Calculated properties

Formula; Space group; System; Functional; Remark; Result; measured
Pd₂PtSn; P4/mmm, tetragonal; -4.5% biaxial strain in the (001) plane, other dimensions held; HISS; -; calculated band gap 0.00 eV; -
WRh₃; Pm-3m, cubic; -; PET-OMat-S (machine-learned potential); without LO-TO splitting; highest zone-center phonon frequency 211 cm-1; -
InGa₃NAs₃; Amm2, orthorhombic; -; DFT-r2SCAN; -; lowest optical phonon at the zone centre (negative if imaginary) 23.05 cm⁻¹; -
TiCr2; Fd-3m; +1.12% shear strain between [001] and [110]; WC; -; calculated band gap 0.00 eV; -
Co4GaAlSn2; Pmmm; -; DFT-HSE06; -; calculated band gap 0.00 eV; -
InGa₃P₂Sb₂; R3m, rhombohedral; +1.5% shear strain between [11-20] and [1-100]; PET-OMAD-S (machine-learned potential); -; "energy relative to the unstrained cell 0.496 meV/atom; shear stress 0.397 GPa"; -
W₂P; I4/mcm, tetragonal; on the lattice of W2B; DFT-r2SCAN; without LO-TO splitting; highest zone-center phonon frequency 510 cm-1; -
Sn6SeTe5; C2/m; -; DFT-PBEsol; -; volume 30.3 Å³/atom; -
zincblende beryllium monosulfide; -; +2% biaxial strain in the (110) plane; DFT-HSE06; -; calculated band gap 4.06 eV; unstrained BeS (F-43m): band gap = 5.5 eV
MgIr2Sn2; P-3m1; +1.5% biaxial strain in the (11-20) plane; r2SCAN+rVV10; -; density of states within about 0.2 eV of the Fermi level 0.374 states/eV per atom; -
YGaO₂S; P4mm, tetragonal; -; DFT-PBEsol; -; "lowest optical phonon at the zone centre (negative if imaginary) 157.5 cm⁻¹; mean electronic relative permittivity 5.106; long-wavelength refractive index (mean over directions) 2.260"; -
Cu₂In₂STe₃; C2, monoclinic; -; DFT-r2SCAN; -; mean distance from Te to its 4 nearest neighbours 2.707 Å; -